First-principles data

With HISS, we obtain for Si on Ga's site with added H near the interface of Al2O3 on cation-terminated In0.5Ga0.5As(001) (3.7 Å into the In0.5Ga0.5As from interface 1, its upper cation-terminated (001) face against Al2O3) (remark: one site in one model; one charge is only metastable; the passivant doesn't stay bonded at the defect; includes a wider rearrangement of the stack; the same calculation in HSE06 missed its lab check) a defect transition level (+2/+1) above EV of In0.5Ga0.5As of 1.06 eV.